Calculated properties

At the LDA level, HgZn<sub>2</sub>Mg<sub>3</sub>Sr<sub>3</sub>Ba<sub>3</sub>N<sub>3</sub> (Pmmm) (remark: doubtful: it includes the strain energy of another functional's geometry) shows an energy of mixing from BaSrMgZnN and BaSrMgHgN in the Pmmm structure of -1.897 meV/atom.